DFT results

wolframite indium niobate, free holes by r2SCAN+SOC => Seebeck coefficient at 600 K and a carrier concentration of 1e+18 cm⁻³ 818 μV K⁻¹, Seebeck coefficient at 600 K and a carrier concentration of 1e+19 cm⁻³ 619 μV K⁻¹, Seebeck coefficient at 600 K and a carrier concentration of 1e+20 cm⁻³ 422 μV K⁻¹, Seebeck coefficient at 600 K and a carrier concentration of 1e+21 cm⁻³ 232 μV K⁻¹
Cu$_3$PS$_4$ (copper thiophosphate) (I$\bar{4}$2m, #121), CB electrons by r2SCAN+SOC (remark: The undoped crystal's own electrons and holes change the coefficient by 10 μV/K or more up to 10¹⁸ per cm³ at 900 K, and the second set's often at heavier doping and lower temperature too. Those values hang on the gap, and on giving electrons and holes the same relaxation time. r2SCAN usually makes a gap too narrow. HSE06 gives these bands a gap of 2.11 eV) => Seebeck coefficient at 600 K and a carrier concentration of 1e+18 cm⁻³ -617 μV K⁻¹, Seebeck coefficient at 600 K and a carrier concentration of 1e+19 cm⁻³ -420 μV K⁻¹, Seebeck coefficient at 600 K and a carrier concentration of 1e+20 cm⁻³ -234 μV K⁻¹, Seebeck coefficient at 600 K and a carrier concentration of 1e+21 cm⁻³ -111 μV K⁻¹
LiScO$_2$ (lithium scandate) (I4$_1$/amd, #141), free holes by HSE06+SOC => Seebeck coefficient at 600 K and a carrier concentration of 1e+18 cm⁻³ 810 μV K⁻¹, Seebeck coefficient at 600 K and a carrier concentration of 1e+19 cm⁻³ 612 μV K⁻¹, Seebeck coefficient at 600 K and a carrier concentration of 1e+20 cm⁻³ 414 μV K⁻¹, Seebeck coefficient at 600 K and a carrier concentration of 1e+21 cm⁻³ 224 μV K⁻¹
BaLaAuS3 (Cmcm), holes by HSE06+SOC => Seebeck coefficient at 600 K and a carrier concentration of 1e+18 cm⁻³ 633 μV K⁻¹, Seebeck coefficient at 600 K and a carrier concentration of 1e+19 cm⁻³ 437 μV K⁻¹, Seebeck coefficient at 600 K and a carrier concentration of 1e+20 cm⁻³ 254 μV K⁻¹, Seebeck coefficient at 600 K and a carrier concentration of 1e+21 cm⁻³ 122 μV K⁻¹
Ge$_2$TeSe (R$\bar{3}$m, #166), CB electrons by r2SCAN+SOC (remark: The undoped crystal's own electrons and holes change the coefficient by 10 μV/K or more up to 10¹⁸ per cm³ at 300 K, up to 10¹⁹ at 600 K and up to 10²⁰ at 900 K, and the second set's often at heavier doping and lower temperature too. Those values, of which some even have their sign reversed, hang on the gap, and on giving electrons and holes the same relaxation time. r2SCAN usually makes a gap too narrow. HSE06 gives these bands a gap of 0.44 eV) => Seebeck coefficient at 600 K and a carrier concentration of 1e+18 cm⁻³ 21 μV K⁻¹, Seebeck coefficient at 600 K and a carrier concentration of 1e+19 cm⁻³ -347 μV K⁻¹, Seebeck coefficient at 600 K and a carrier concentration of 1e+20 cm⁻³ -279 μV K⁻¹, Seebeck coefficient at 600 K and a carrier concentration of 1e+21 cm⁻³ -158 μV K⁻¹
ThNI (P4/nmm), electrons by r2SCAN+SOC => Seebeck coefficient at 600 K and a carrier concentration of 1e+18 cm⁻³ -581 μV K⁻¹, Seebeck coefficient at 600 K and a carrier concentration of 1e+19 cm⁻³ -383 μV K⁻¹, Seebeck coefficient at 600 K and a carrier concentration of 1e+20 cm⁻³ -190 μV K⁻¹, Seebeck coefficient at 600 K and a carrier concentration of 1e+21 cm⁻³ -62 μV K⁻¹
CuHg2AlSe4 (I-4), electrons by HSE06+SOC => Seebeck coefficient at 600 K and a carrier concentration of 1e+18 cm⁻³ -283 μV K⁻¹, Seebeck coefficient at 600 K and a carrier concentration of 1e+19 cm⁻³ -119 μV K⁻¹
BiTe$_2$ (C2/m, #12), free holes by HSE06+SOC => Seebeck coefficient at 600 K and a carrier concentration of 1e+18 cm⁻³ 23 μV K⁻¹, Seebeck coefficient at 600 K and a carrier concentration of 1e+19 cm⁻³ 230 μV K⁻¹, Seebeck coefficient at 600 K and a carrier concentration of 1e+20 cm⁻³ 167 μV K⁻¹, Seebeck coefficient at 600 K and a carrier concentration of 1e+21 cm⁻³ 70 μV K⁻¹
BaSrAuP (F$\bar{4}$3m, #216), CB electrons by HSE06+SOC => Seebeck coefficient at 600 K and a carrier concentration of 1e+18 cm⁻³ -568 μV K⁻¹, Seebeck coefficient at 600 K and a carrier concentration of 1e+19 cm⁻³ -372 μV K⁻¹, Seebeck coefficient at 600 K and a carrier concentration of 1e+20 cm⁻³ -186 μV K⁻¹, Seebeck coefficient at 600 K and a carrier concentration of 1e+21 cm⁻³ -63 μV K⁻¹
Sc2In4O9 (P-3c1), holes by r2SCAN+SOC => Seebeck coefficient at 600 K and a carrier concentration of 1e+18 cm⁻³ 774 μV K⁻¹, Seebeck coefficient at 600 K and a carrier concentration of 1e+19 cm⁻³ 575 μV K⁻¹, Seebeck coefficient at 600 K and a carrier concentration of 1e+20 cm⁻³ 379 μV K⁻¹, Seebeck coefficient at 600 K and a carrier concentration of 1e+21 cm⁻³ 196 μV K⁻¹
BaZrO$_3$ (barium zirconate) (R$\bar{3}$c, #167), free holes by r2SCAN+SOC => Seebeck coefficient at 600 K and a carrier concentration of 1e+18 cm⁻³ 818 μV K⁻¹, Seebeck coefficient at 600 K and a carrier concentration of 1e+19 cm⁻³ 620 μV K⁻¹, Seebeck coefficient at 600 K and a carrier concentration of 1e+20 cm⁻³ 422 μV K⁻¹, Seebeck coefficient at 600 K and a carrier concentration of 1e+21 cm⁻³ 225 μV K⁻¹
YCoO$_3$ (yttrium cobaltite) (Pnma, #62), free holes by r2SCAN+U+SOC (remark: The holes are so heavy that they may hop rather than move in bands, which the calculation assumes) => Seebeck coefficient at 600 K and a carrier concentration of 1e+18 cm⁻³ 896 μV K⁻¹, Seebeck coefficient at 600 K and a carrier concentration of 1e+19 cm⁻³ 698 μV K⁻¹, Seebeck coefficient at 600 K and a carrier concentration of 1e+20 cm⁻³ 500 μV K⁻¹, Seebeck coefficient at 600 K and a carrier concentration of 1e+21 cm⁻³ 301 μV K⁻¹
AlSiP$_3$ (Pnma, #62), CB electrons by HSE06+SOC => Seebeck coefficient at 600 K and a carrier concentration of 1e+18 cm⁻³ -493 μV K⁻¹, Seebeck coefficient at 600 K and a carrier concentration of 1e+19 cm⁻³ -298 μV K⁻¹, Seebeck coefficient at 600 K and a carrier concentration of 1e+20 cm⁻³ -126 μV K⁻¹
Ba(PF$_6$)$_2$ (barium hexafluorophosphate) (P$\bar{4}$m2, #115), CB electrons by r2SCAN+SOC => Seebeck coefficient at 600 K and a carrier concentration of 1e+18 cm⁻³ -528 μV K⁻¹, Seebeck coefficient at 600 K and a carrier concentration of 1e+19 cm⁻³ -332 μV K⁻¹, Seebeck coefficient at 600 K and a carrier concentration of 1e+20 cm⁻³ -150 μV K⁻¹
o-phosphorus pentoxide, CB electrons by HSE06+SOC => Seebeck coefficient at 600 K and a carrier concentration of 1e+18 cm⁻³ -504 μV K⁻¹, Seebeck coefficient at 600 K and a carrier concentration of 1e+19 cm⁻³ -308 μV K⁻¹, Seebeck coefficient at 600 K and a carrier concentration of 1e+20 cm⁻³ -132 μV K⁻¹
Bi$_3$AsSe$_3$ (P2$_1$/m, #11), free holes by r2SCAN+SOC (remark: The undoped crystal's own electrons and holes change the coefficient by 10 μV/K or more up to 10¹⁹ per cm³ at 300 K, up to 10²⁰ at 600 K and up to 10²⁰ at 900 K, and the second set's often at heavier doping and lower temperature too. Those values, of which some even have their sign reversed, hang on the gap, and on giving electrons and holes the same relaxation time. r2SCAN usually makes a gap too narrow. HSE06 gives these bands a gap of 0.04 eV) => Seebeck coefficient at 600 K and a carrier concentration of 1e+18 cm⁻³ -30 μV K⁻¹, Seebeck coefficient at 600 K and a carrier concentration of 1e+19 cm⁻³ 27 μV K⁻¹, Seebeck coefficient at 600 K and a carrier concentration of 1e+20 cm⁻³ 146 μV K⁻¹, Seebeck coefficient at 600 K and a carrier concentration of 1e+21 cm⁻³ 86 μV K⁻¹
Sn$_3$O$_4$ (tritin tetroxide) (P4$_2$/mbc, #135), CB electrons by r2SCAN+SOC => Seebeck coefficient at 600 K and a carrier concentration of 1e+18 cm⁻³ -447 μV K⁻¹, Seebeck coefficient at 600 K and a carrier concentration of 1e+19 cm⁻³ -254 μV K⁻¹, Seebeck coefficient at 600 K and a carrier concentration of 1e+20 cm⁻³ -98 μV K⁻¹, Seebeck coefficient at 600 K and a carrier concentration of 1e+21 cm⁻³ -67 μV K⁻¹
Ga2Te5 (I4/m), electrons by HSE06+SOC => Seebeck coefficient at 600 K and a carrier concentration of 1e+18 cm⁻³ -571 μV K⁻¹, Seebeck coefficient at 600 K and a carrier concentration of 1e+19 cm⁻³ -376 μV K⁻¹, Seebeck coefficient at 600 K and a carrier concentration of 1e+20 cm⁻³ -201 μV K⁻¹, Seebeck coefficient at 600 K and a carrier concentration of 1e+21 cm⁻³ -92 μV K⁻¹
Ca2SeS (P4/nmm), holes by r2SCAN+SOC => Seebeck coefficient at 600 K and a carrier concentration of 1e+18 cm⁻³ 577 μV K⁻¹, Seebeck coefficient at 600 K and a carrier concentration of 1e+19 cm⁻³ 380 μV K⁻¹, Seebeck coefficient at 600 K and a carrier concentration of 1e+20 cm⁻³ 198 μV K⁻¹, Seebeck coefficient at 600 K and a carrier concentration of 1e+21 cm⁻³ 68 μV K⁻¹
BaCa$_4$Te$_5$ (C2/m, #12), free holes by HSE06+SOC => Seebeck coefficient at 600 K and a carrier concentration of 1e+18 cm⁻³ 541 μV K⁻¹, Seebeck coefficient at 600 K and a carrier concentration of 1e+19 cm⁻³ 345 μV K⁻¹, Seebeck coefficient at 600 K and a carrier concentration of 1e+20 cm⁻³ 162 μV K⁻¹, Seebeck coefficient at 600 K and a carrier concentration of 1e+21 cm⁻³ 44 μV K⁻¹
Ca5As4 (Cmce), electrons by r2SCAN+SOC (remark: The undoped crystal's own electrons and holes change the coefficient by 10 μV/K or more up to 10¹⁹ per cm³ at 600 K and up to 10²⁰ at 900 K, and the second set's often at heavier doping and lower temperature too. Those values hang on the gap, and on giving electrons and holes the same relaxation time. r2SCAN usually makes a gap too narrow. HSE06 gives these bands a gap of 0.80 eV) => Seebeck coefficient at 600 K and a carrier concentration of 1e+18 cm⁻³ -162 μV K⁻¹, Seebeck coefficient at 600 K and a carrier concentration of 1e+19 cm⁻³ -496 μV K⁻¹, Seebeck coefficient at 600 K and a carrier concentration of 1e+20 cm⁻³ -359 μV K⁻¹, Seebeck coefficient at 600 K and a carrier concentration of 1e+21 cm⁻³ -157 μV K⁻¹
CuGaTeS (Cc, #9), free holes by HSE06+SOC => Seebeck coefficient at 600 K and a carrier concentration of 1e+18 cm⁻³ 572 μV K⁻¹, Seebeck coefficient at 600 K and a carrier concentration of 1e+19 cm⁻³ 378 μV K⁻¹, Seebeck coefficient at 600 K and a carrier concentration of 1e+20 cm⁻³ 214 μV K⁻¹, Seebeck coefficient at 600 K and a carrier concentration of 1e+21 cm⁻³ 104 μV K⁻¹
Ba$_2$Ca$_2$As$_2$O (I4/mmm, #139), CB electrons by HSE06+SOC => Seebeck coefficient at 600 K and a carrier concentration of 1e+18 cm⁻³ -445 μV K⁻¹, Seebeck coefficient at 600 K and a carrier concentration of 1e+19 cm⁻³ -252 μV K⁻¹, Seebeck coefficient at 600 K and a carrier concentration of 1e+20 cm⁻³ -98 μV K⁻¹
TlIO4 (I41/a), holes by r2SCAN+SOC => Seebeck coefficient at 600 K and a carrier concentration of 1e+18 cm⁻³ 793 μV K⁻¹, Seebeck coefficient at 600 K and a carrier concentration of 1e+19 cm⁻³ 594 μV K⁻¹, Seebeck coefficient at 600 K and a carrier concentration of 1e+20 cm⁻³ 396 μV K⁻¹, Seebeck coefficient at 600 K and a carrier concentration of 1e+21 cm⁻³ 194 μV K⁻¹